Calculated properties

Crystal, Symmetry, Case, Theory, Remark, Result
KAuBr2, R-3m, 197Au Mössbauer spectrum, r²SCAN+rVV10, -, QS(Au) -3.83 mm/s; Vzz at the Au nucleus -36.1 ×10²¹ V/m²; electric field gradient asymmetry η at the gold nucleus 0.00
trigonal Si3N4(10-10) on top of Bi2Te3(0001), -, -, r²SCAN+rVV10 with HSE06 band edges, -, valence-band offset (Si3N4 minus Bi2Te3) -1.68 eV; conduction-band offset (Si3N4 minus Bi2Te3) 4.38 eV
Rb2ScSi4O10F, I4/m, absolute temperature 300 K, r2SCAN meta-GGA, -, phononic part of the thermal conductivity for heat flow along the crystallographic a axis 1.9 W/(m K); κL along b 1.9 W/(m K); lattice thermal conductivity κl in the c direction 2.2 W/(m K)
Ba6Au2Ga, Fmmm, -, r²SCAN+rVV10, -, average QTAIM charge of Ba 0.81 e; average QTAIM charge of Au -1.63 e; average QTAIM charge of Ga -1.62 e
amorphous Si3N4, -, "Cd on Si's site, mean over sites, Fermi level at the valence band's top, against hcp Cd and Si", r2SCAN meta-GGA, the same calculation in HSE06 failed its lab check in oxides; a learned potential made the glass, E_f (q = -1) 6.35 eV; E_f (q = -2) 6.99 eV
AgCu2PS4(010) on top of BaH2(100), -, -, r²SCAN+rVV10 with HSE06 band edges, this method missed its lab check, conduction-band offset (AgCu2PS4 minus BaH2) -0.57 eV
Ti2CrIr2PdAl2, P-4m2, -, r²SCAN+SOC, -, anisotropy constant K -0.68 MJ/m³; magnetocrystalline energy -0.48 meV per magnetic atom
TaAs(001)/RuGe(100), -, -, r²SCAN+rVV10 with HSE06 band edges, this method failed a lab check: a barrier's change between two metals on one substrate, p-SBH 0.20 eV
LiNd2IrO6 (lithium neodymium iridium oxide), P21/c, -, r2SCAN meta-GGA, -, Li RMS displacement per axis at 0 K 0.088 Å; Nd RMS displacement per axis at 0 K 0.033 Å; Ir RMS displacement per axis at 0 K 0.026 Å; O RMS displacement per axis at 0 K 0.056 Å
Mo2SbO8, C2/m, -, r²SCAN+U+rVV10, -, Mo spin moment magnitude (with SOC) 0.23 Bohr magnetons
Al0.9375Ga0.0625As/In0.5Al0.5P heterojunction on a (001) Al0.875Ga0.125As substrate, -, -, HSE06+SOC, -, conduction-band offset (In0.5Al0.5P minus Al0.9375Ga0.0625As) 0.026 eV
La2Ti2O7 (lanthanum titanium oxide), Cmc21, free holes, HSE06+SOC, -, Seebeck coefficient at 900 K and a carrier concentration of 1e+18 cm⁻³ 823 μV/K; Seebeck coefficient at 900 K and a carrier concentration of 1e+19 cm⁻³ 624 μV/K; Seebeck coefficient at 900 K and a carrier concentration of 1e+20 cm⁻³ 426 μV/K; Seebeck coefficient at 900 K and a carrier concentration of 1e+21 cm⁻³ 233 μV/K